Simulation summary

| Formula | Symmetry | System | Method | Remark | Result |
|---|---|---|---|---|---|
| α-cristobalite SiO2(101) with 4.9 single silanols per nm² | - | band of the symmetric Mo-Cl stretch of Cl bonded to Mo (one mode per cell) at the reacting site before the step O-MoCl4* + SiH4 → O-MoHCl3* + SiH3Cl (earlier: MoCl5 binds at O-H and loses Cl as HCl), 1.6 nm² cell | r2SCAN+rVV10 | not checked against measurements | IR band intensity per simulation cell (electric field along the surface normal) 19 km/mol |
| Zr adatom at a close-packed Mo(110) step | - | - | PBEsol | the same calculation in r2SCAN+rVV10 missed its lab check on metal adatoms | atomic adsorption energy at the ascending step edge, relative to the free atom (negative if bound) -7.680 eV |
| zinc monoselenide | - | Cr incorporated on the Zn sublattice, spin-polarized, total moment 4 μB at charge state 0 and 5 μB at charge state -1 | r2SCAN | such energies were too low in their lab check | vertical optical transition energy for electron ionization at q = -1 0.37 eV; vertical PL energy, valence band hole captured by the defect at q = -1 1.50 eV |
| amorphous In2O3 | - | In atom (bonded to 5 O; 2.82 Å from the defect) at an O vacancy with one H 3.3 Å away (charge -1; as H on metal; the missing O was bonded to 3 In; the metals nearest to the vacant site are In at 1.4 Å, In at 1.9 Å, In at 2.3 Å, In at 3.1 Å and In at 3.8 Å) | LAK on r2SCAN geometries | such values missed their lab check, which had only other elements; a learned potential made the glass; metals trap two of the electrons, and in HSE06 such forms are almost never as stable as charge +1 | QCC C_Q for In-115 255 MHz |
| H-terminated Si(110) (apart from the reaction site) | - | band of the bend of H bonded to two Si (one mode per cell) at the reacting site after the step SiH3* → SiH* + H2(g) (at two bonded surface atoms (Ge-SiH3 and Ge-H)), lateral cell size 1.3 nm² | rev-vdW-DF2 | not checked against measurements; the product may have lower forms | IR band intensity per simulation cell (electric field along the surface normal) 1.9 km/mol |
| an isolated pair of neutral Lu atoms | - | lowest electronic state found, head-on collision, by centre-of-mass energy | scalar-relativistic Hartree-Fock | not checked against measurements | r_min at 1 eV 2.402 Å; r_min at 3 eV 2.165 Å; r_min at 10 eV 1.820 Å; r_min at 30 eV 1.511 Å; r_min at 100 eV 1.208 Å; r_min at 300 eV 0.970 Å |
| HfO₂ (polar orthorhombic, No. 29) doped with Gd on 12.5% of cation sites and F on 6.25% of anion sites | - | fully relaxed, single Hf₂₈Gd₄O₆₀F₄ SQS | r2SCAN+rVV10 | not checked against measurements | a-axis lattice constant 5.269 Å; lattice parameter b 5.074 Å; lattice constant c 5.112 Å |
| Co | Fm-3m | in shear on (111) along [-1-12], other stresses relaxed | PBEsol | past the first instability in PBEsol | E_strain at shear strain γ = 17.5% 97.6 meV atom⁻¹; E_strain at shear strain γ = 21% 140.2 meV atom⁻¹; E_strain at shear strain γ = 24.5% 185.9 meV atom⁻¹; E_strain at shear strain γ = 28% 231.5 meV atom⁻¹; E_strain at shear strain γ = 31.5% 276.3 meV atom⁻¹ |
| Ge vacancy near the SiO₂/strained Si₀.₇₅Ge₀.₂₅(110) interface (in-plane lattice parameter of Si) | - | 2.8 Å inside the Si₀.₇₅Ge₀.₂₅ layer from interface no. 1, 4-fold Si coordination | TASK | one site in one model; shallow levels aren't counted; the defect moves or rebonds away from this site; includes a wider rearrangement of the stack; its rebonding leaves an atom further out short of a bond | thermodynamically stable charge state for EF at the Si₀.₇₅Ge₀.₂₅ valence band maximum 0.00 e; q(EF = E_CBM), Si₀.₇₅Ge₀.₂₅ -3 e |
| TS1 (AlCl₂(H₂O)-SbH₂ + HF, Al–Sb cleavage, AlSb cluster model, aq.) | - | 3 further explicit waters, etchant at 1 mol/L, a path on which the metal first binds the new group; at this point: Al-F forms and H transfer | ωB97M-V/SMD//B3LYP-D4 | - | Al-Sb Wiberg bond order (bond to the leaving group) 0.89; charge of the central Al in Knizia's intrinsic atomic orbital scheme 0.91 e; IAO-derived partial atomic charge on the Sb being displaced -0.04 e; Wiberg bond index (WBI) for the incipient Al–F bond 0.16 |
| single F atom inserted into amorphous W₆₄B₂₀N₁₆ | - | single cell, highest saddle along the lowest-barrier percolating path, neighbours W at 2.02, 2.07, 2.31, 2.41 Å, no ZPE | PBEsol on rescaled r2SCAN geometries | not checked against measurements; a cell of the glass isn't fully settled; the settled glass's own saddles weren't calculated, which makes the barrier unsure; a most stable site has a host atom moved to another place, and a lower one may have been missed; an unconverged hop may be higher; for H in metallic glasses such barriers are mostly above the measured ones; a learned potential made the glass | activation energy for diffusion 2.78 eV |
| (0001)-oriented α-Al₂O₃ with its surface hydroxylated to 15.3 bridging OH per nm² | - | N atom (in C4H12N2Sb; bonded to 2 C and Sb; accepting an H bond from O; one of 2 alike) of the adsorbed product of the step O-H* + Sb(NMe2)3 → O-Sb(NMe2)2* + HNMe2, θ = 0.73 nm⁻² | r2SCAN on r2SCAN+rVV10 geometries | the product may have lower forms | atoms-in-molecules (AIM) charge on N in the ground state -1.28 e; peak-to-peak variation of the initial-state nitrogen 1s shift among like atoms 0.11 eV |